Calculated properties

PET-OMat-S (machine-learned potential) gives Al$_{7}$P$_{2}$As$_{2}$Sb$_{3}$ in R3m, No. 160 a Hill-averaged shear modulus G$_{H}$ of 33.43 GPa, a Young's modulus (Voigt–Reuss–Hill average) of 84.54 GPa, a C11 of 107.3 GPa, a C12 of 35.99 GPa, a C13 of 31.85 GPa and a C33 of 125.0 GPa.